Calculated properties

r²SCAN gives an In atom (neighbours O at 2.04, 2.13, 2.14, 2.18 and 2.30 Å; nearest metal Zn at 3.14 Å; 3.21 Å from the defect) at interstitial H (charge +1; as a hydroxyl; nearest metals Zn at 2.5 Å, Zn at 2.6 Å, Zn at 2.6 Å, In at 2.7 Å and In at 3.2 Å) in amorphous InGaZnO4 of low density (5.24 g/cm³) (remark: not checked against measurements; a learned potential made the glass; includes a lasting rearrangement of the glass; without the cell's charged background, about 0.2 eV higher per unit of positive charge; with the core hole its sign may differ) an initial-state chemical shift of the In 1s binding energy from its mean in the defect-free film of -0.10 eV and a defect-induced initial-state shift in the In 1s binding energy of the same atom of 0.29 eV.